hybrid DFT (HSE06) run on CsBaBi [P-62m] finished: computed VBM–CBM gap = 0.68 eV